Calculated properties

* monoclinic hafnium oxide (space group P2₁/c), complex of N at an interstitial site and a Ti substitutional on Hf, μ_tot(q = +3) = 0 μB, μ_tot(q = +2) = 1 μB, q = +2 in a metastable atomic configuration: DD-r2SCAN (remark: it has rearranged away from the named sites; such barriers missed their lab check, and real ones can be far lower) classical electron trapping barrier from configuration-coordinate potential energy curves, defect charge +3 before capture 0.92 eV, Marcus-theory energy barrier to electron capture, initial charge +3 0.86 eV
* MgO (space group Fm-3m), Fe on Mg's site, net spin 5 μB at charge +1 and 4 μB at charge 0: DD-r2SCAN (remark: the carrier changes its orbital on the way; from an extrapolated curve; such barriers missed their lab check, and real ones can be far lower) classical electron trapping barrier from configuration-coordinate potential energy curves, defect charge +1 before capture 1.93 eV
* wurtzite zinc oxide, complex of a vacancy on the Zn sublattice and a vacancy on the O sublattice, N↑ − N↓ equivalent to 1 μB at q = +1 and 0 μB at q = 0: DD-r2SCAN (remark: the carrier changes its orbital on the way; such barriers missed their lab check, and real ones can be far lower) classical electron trapping barrier from configuration-coordinate potential energy curves, defect charge +1 before capture 0.43 eV, Marcus-theory energy barrier to electron capture, initial charge +1 0.68 eV, Marcus barrier for hole capture in charge state 0 0.00 eV
* 4H-silicon carbide, complex of a Sc substitutional on Si and an O substitutional on C, at the h site of C and the k site of Si, spin moment 1 μB in charge state 0 and 0 μB in charge state -1: r2SCAN meta-GGA (remark: from an extrapolated curve; such barriers missed their lab check, and real ones can be far lower) classical activation energy for hole capture at charge -1, from the CC diagram 1.46 eV